Simulation summary

DFT-PBEsol predicts that Cu2HgSiS3Se (Cm) has a calculated bandgap energy of 0.37 eV.

DFT-r2SCAN predicts that ordered In0.625Al0.375As (Pm) has a lattice parameter along the a axis of 7.278 Å, a lattice parameter b of 4.200 Å and a c of 13.93 Å.

DFT-HSE06 gives a (110)-oriented Ti2VSn surface (P4/mmm) (4.7 Å slab) a N(E) within ~0.2 eV of EF of 0.319 states/eV per atom, a degree of spin polarisation around EF of 6.79 % and a largest local magnetic moment (spin contribution) of 2.295 μB.

DFT-HSE06 gives a (010)-oriented wolframite-type scandium niobate surface (P2/c) (17.0 Å slab) a VBM depth below vacuum of 8.02 eV.

DFT-HSE06 gives the (100) surface of TiRu4Ge3 (I4/mmm) (6.4 Å film) a N(E) within ~0.2 eV of EF of 0.429 states/eV per atom.

DFT-r2SCAN gives Re incorporated on the Mo sublattice (next to 8 Mo and 4 Ni) in Mo6PtNi (P4/mmm) (1-in-24 replacement) a N(E) within ~0.4 eV of EF of 0.809 states/eV per atom.

optPBE-vdW gives CsCd4P2Bi (C2/m) a N(E) within ~0.4 eV of EF of 0.135 states/eV per atom.

SevenNet-0 (machine-learned potential) gives a neutral Hf-on-Rh antisite in HfMnIrRh (F-43m) (32-site supercell, all Δμ = 0 relative to the elemental phases) a ΔEf of 1.03 eV.

DFT-HSE06 gives a neutral I vacancy in β-silver tetraiodomercurate(II) (35-site supercell, all Δμ = 0 relative to the elemental phases) (remark: doubtful: it includes the strain energy of another functional's geometry) a ΔEf of 2.21 eV.

HISS gives a neutral Ta vacancy (site 3 of 3) in Ta5Cr (Cmmm) (24-atom supercell) a N(E) within ~0.4 eV of EF of 0.848 states/eV per atom.

DFT-r2SCAN predicts that Au incorporated on the Pd sublattice in PdNi3GeSi3 (R3) (1-in-4 replacement) has a N(E) within ~0.4 eV of EF of 0.392 states/eV per atom.

DFT-HSE06 gives a (110)-oriented Fr2TeS2 surface (Cmc21) (6.4 Å slab) a calculated bandgap energy of 2.66 eV.

DFT-PBEsol predicts that a (10-10)-oriented Ca3AuSn3Ge2 surface (P-62m) (6.5 Å slab) has a N(E) within ~0.2 eV of EF of 0.364 states/eV per atom.

PBEsol+D3 predicts that a (100)-oriented CsO2Cl surface (Cmcm) (6.5 Å slab) has an electron affinity (EA) of 1.58 eV.

MACE-MPA-0 (machine-learned potential) gives TaNbP2 (Pc) (remark: without LO-TO splitting) a top zone-centre optical mode of 309 cm⁻¹.

DFT-r2SCAN predicts that O incorporated on the N sublattice in Sr2RhPtN (P4/mmm) (doped with 16.7% oxygen) has a N(E) within ~0.4 eV of EF of 0.300 states/eV per atom.